DFT results

[r2SCAN meta-GGA] orthorhombic MgSi2O5 in No. 46: calculated smallest direct gap = 5.50 eV